- AlN(0001), with three F for every four top Al atoms, surface F atom (bonded to Al, and to Zr of the adsorbate; 0.1 Å below the adsorbate-free surface's top heavy atom; one of 2 alike) beside intact adsorbed ZrCl4, coverage 1.00 per nm²: HSE06 ΔSCF on r2SCAN+rVV10 geometries (remark: its lab check passed, but had no case like this; the slab has an unscreened polarization field; the slab's own field lowers the top's lines by roughly 0.55 eV against the substrate's; a bond of the surface opens) F 1s core-level binding energy (CLBE, from the surface's pre-adsorption vacuum level, aligned to one measured peak) 692.37 eV